Simulation summary

crystal  system  theory  remark  result
interstitial H2 in an amorphous In–Ga–Zn oxide with atomic ratio In:Ga:Zn = 5:1:6  averaged over sites neighbouring voids  HISS  a learned potential made the glass; not checked against measurements  lowest single-step barrier for H2 → M–H + OH (q = 0) 0.54 eV; E_mig of the lowest-barrier single jump of H2 at q = 0 1.09 eV
vacant O site in amorphous Ga–Zn oxide (Ga:Zn = 2:1)  averaged across sites  DD-PBE0  a learned potential made the glass; not checked against measurements  lowest single-hop vacancy migration barrier, charge +2 0.85 eV
H_i in a-In-Ga-Zn-O (In:Ga:Zn = 1:2:1)  site-averaged (4 sites) with 1 In + 1 Zn in the surrounding shell  HSE06 hybrid DFT  a learned potential made the glass; not checked against measurements; in r2SCAN it would probably ionise first at some sites  minimum single-hop migration barrier of H among metal sites, q = -1 0.71 eV
O vacancy holding one H in amorphous In-Zn oxide (In:Zn = 2:1)  averaged across sites  HSE06 hybrid DFT  a learned potential made the glass; not checked against measurements; in r2SCAN it would probably ionise first at some sites  minimum barrier for a single hop converting M–H to hydroxyl, q = +1 1.20 eV; minimum single-hop migration barrier of H among metal sites, q = +1 1.23 eV
an O vacancy holding two H in amorphous In-Ga-Zn oxide (In:Ga:Zn = 4:1:1)  mean over sites  DD-PBE0  a learned potential made the glass; not checked against measurements; in r2SCAN it would probably ionise first at some sites  minimum single-hop migration barrier of H among metal sites, q = 0 0.91 eV
H interstitial in amorphous InGaZnO4  mean over 3 sites with 3 In around the hydroxyl's O  HSE06 hybrid DFT  a learned potential made the glass; not checked against measurements  smallest single-jump barrier for the proton to move to another O, charge +1 0.55 eV
an O vacancy holding two H in amorphous In-Ga-Zn oxide (In:Ga:Zn = 1:3:2)  mean over sites  r2SCAN meta-GGA  a learned potential made the glass; not checked against measurements  minimum single-hop migration barrier of H among metal sites, q = 0 0.63 eV; minimum single-hop activation energy for 2 M–H → H2 (q = 0) 1.32 eV; minimum elementary-step reaction barrier from two metal-coordinated H to one metal-coordinated H plus a hydroxyl (defect charge 0) 1.41 eV
H_i in a-In-Ga-Zn-O (In:Ga:Zn = 2:1:2)  mean for 3 sites with 1 indium and 1 zinc next to the hydroxyl oxygen  HSE06 hybrid DFT  a learned potential made the glass; not checked against measurements  smallest single-jump barrier for the proton to move to another O, charge +1 0.60 eV
an interstitial H2 molecule in amorphous In-Ga-Zn oxide (In:Ga:Zn = 5:1:3)  mean over sites beside voids  HSE06 (relaxed in HSE06)  a learned potential made the glass; not checked against measurements  lowest single-step barrier for H2 → M–H + OH (q = 0) 0.43 eV; E_mig of the lowest-barrier single jump of H2 at q = 0 1.20 eV
O vacancy filled by one H in amorphous In-Ga-Zn oxide, In:Ga:Zn atomic ratio 3:1:1  averaged across sites  HSE06 (relaxed in HSE06)  a learned potential made the glass; not checked against measurements; in r2SCAN it would probably ionise first at some sites  minimum barrier for a single hop converting M–H to hydroxyl, q = +1 1.14 eV; minimum single-hop migration barrier of H among metal sites, q = +1 1.39 eV
an interstitial H2 molecule in amorphous Ga-Zn oxide (Ga:Zn = 1:5)  mean over sites beside voids  DD-PBE0  a learned potential made the glass; not checked against measurements  lowest single-step barrier for H2 → M–H + OH (q = 0) 0.55 eV; E_mig of the lowest-barrier single jump of H2 at q = 0 0.81 eV
an O vacancy holding one H in amorphous In-Ga oxide (In:Ga = 1:2)  mean over 3 sites with 1 In + 3 Ga around the site  HSE06 hybrid DFT  a learned potential made the glass; not checked against measurements  minimum barrier for a single hop converting M–H to hydroxyl, q = +1 1.41 eV
H_i in a-In-Ga-Zn-O (In:Ga:Zn = 2:2:1)  site-averaged (3 sites) with 1 In + 1 Zn in the surrounding shell  HSE06 hybrid DFT  a learned potential made the glass; not checked against measurements; in r2SCAN it would probably ionise first at some sites  minimum single-hop migration barrier of H among metal sites, q = -1 0.55 eV
O vacancy filled by one H in amorphous In-Ga-Zn oxide, In:Ga:Zn atomic ratio 3:2:1  averaged across sites  HISS  a learned potential made the glass; not checked against measurements; in r2SCAN it would probably ionise first at some sites  minimum barrier for a single hop converting M–H to hydroxyl, q = +1 1.50 eV; minimum single-hop migration barrier of H among metal sites, q = +1 1.66 eV
H interstitial in amorphous Ga2O3  averaged across sites  DD-PBE0  a learned potential made the glass; not checked against measurements  smallest single-jump barrier for the proton to move to another O, charge +1 0.70 eV; minimum barrier for a single hop converting M–H to hydroxyl, q = -1 1.46 eV
O vacancy binding two H atoms in amorphous Ga-Zn-O (Ga:Zn = 1:1)  averaged across sites  HSE06 (relaxed in HSE06)  a learned potential made the glass; not checked against measurements  minimum single-hop migration barrier of H among metal sites, q = 0 1.03 eV; minimum single-hop activation energy for 2 M–H → H2 (q = 0) 1.44 eV; minimum elementary-step reaction barrier from two metal-coordinated H to one metal-coordinated H plus a hydroxyl (defect charge 0) 1.57 eV